- HgSiN$_{2}$ in P3m1, at a pressure of 5 GPa: r²SCAN calculated VBM–CBM gap 0.0 eV
- CuPt-ordered GaAlAs2 in R3m: HSE06@PBE calculated VBM–CBM gap 1.4 eV
- ZrSi7C8 in P3m1, on the lattice of GeSi7C8: HSE06@PBE calculated VBM–CBM gap 1.8 eV
- TiSiC$_{2}$ in P6$_{3}$mc, in the unit cell of HfSiC$_{2}$: GW (G₀W₀@PBE) calculated VBM–CBM gap 1.6 eV
- In2GaP2As in P3m1: PBE+D3(BJ) calculated VBM–CBM gap 0.0 eV
- SiC (silicon carbide) in Imm2: HSE calculated VBM–CBM gap 1.2 eV [measured: SiC (α, P63mc): band gap 3.1 eV (300 K)]
- SnGeTe2 in Cm: HSE06@PBE calculated VBM–CBM gap 0.7 eV
- Sc$_{2}$SeTe$_{2}$, 2D sheet, uniaxial strain of +3% in the sheet plane, transverse to the shortest primitive vector: HSE calculated VBM–CBM gap 1.5 eV
- Zn$_{7}$S$_{4}$Se$_{3}$ in R3m: PBEsol+D3(BJ) calculated VBM–CBM gap 1.4 eV
- La$_{2}$SSe$_{2}$ in P$\bar{6}$m2, (10$\bar{1}$0)-plane biaxial strain: -1.5%, cell clamped out of plane: GGA-PBE calculated VBM–CBM gap 1.3 eV
- In5GaSe6, sheet, +0.75% biaxial strain in its plane: GLLB-SC calculated VBM–CBM gap 2.4 eV
- SnSiO4 in Cmmm, +6.75% shear strain between [001] and [010]: HSE06@PBE calculated VBM–CBM gap 4.1 eV
- In$_{2}$GeHfO$_{7}$ in Cm: HSE06@PBE calculated VBM–CBM gap 4.2 eV
- Ta$_{3}$Hf$_{2}$N$_{5}$ in Amm2: optB88-vdW calculated VBM–CBM gap 0.0 eV
- Li$_{4}$OI$_{2}$, 2D sheet, +2.25% equibiaxial in-plane strain: HSE calculated VBM–CBM gap 5.3 eV
- Ti$_{2}$W$_{2}$Cu in Cm, uniaxially strained by +2% along [010], zero transverse strain: GGA-PBEsol calculated VBM–CBM gap 0.0 eV
- Ge$_{2}$HfTiO$_{6}$ in Fm$\bar{3}$m, in the unit cell of Sn$_{2}$HfTiO$_{6}$: HSE calculated VBM–CBM gap 2.8 eV
- Al$_{3}$AsSb$_{2}$ in P3m1, (10$\bar{1}$0) in-plane biaxial strain of -2%: GW (G₀W₀@PBE) calculated VBM–CBM gap 1.0 eV
- HfSSe in P2/m: HSE calculated VBM–CBM gap 1.3 eV
- PbSnHfTiO$_{6}$ in F$\bar{4}$3m, at a pressure of 6 GPa: HSE03 calculated VBM–CBM gap 2.8 eV
- GeScSbSe$_{4}$ in I$\bar{4}$m2, uniaxial strain ∥ [001]: +2.4%: LDA calculated VBM–CBM gap 0.0 eV
- NbGe$_{2}$Sb in R3m: PBE+SOC calculated VBM–CBM gap 0.0 eV
- CdZnTe$_{2}$ in P3m1, (0001) in-plane biaxial strain of +0.75%: PBE+D3(BJ) calculated VBM–CBM gap 0.8 eV
- Ca$_{2}$ZrSnO$_{6}$ in P4/mmm, at a pressure of 2.5 GPa: GGA-PBE calculated VBM–CBM gap 2.8 eV
- MgZnPI, 2D sheet, uniaxial strain of +1% in the sheet plane, transverse to the shortest primitive vector: PW91 calculated VBM–CBM gap 1.0 eV
- Li6CSe in P-6m2, at 12 GPa: r²SCAN calculated VBM–CBM gap 0.0 eV
- HfTaW4 in F-43m: vdW-DF-C09 calculated VBM–CBM gap 0.0 eV
- WSeTe in P$\bar{6}$m2: PBE0@PBE calculated VBM–CBM gap 1.8 eV
- Ag$_{2}$Se (silver(I) selenide) in Cmcm, relaxed from Cmcm: GGA-PBEsol calculated VBM–CBM gap 0.4 eV [measured: Ag2Se (P212121): band gap 0.08 eV (293 K)]
- SnGeSe$_{2}$, 2D sheet, uniaxially strained by +1% along a shortest lattice vector: HSE (remark: doubtful: the k-points may have missed a band edge, or a crossing of bands) calculated VBM–CBM gap 1.6 eV
- Mg$_{2}$SnSiN$_{4}$ in I$\bar{4}$: HSE06@PBE calculated VBM–CBM gap 3.5 eV
- zinc-blende NbN in F-43m: r2SCAN+rVV10 calculated VBM–CBM gap 0.0 eV [measured: NbN (δ, cubic, Fm-3m): band gap 0 eV (a metal, no gap)]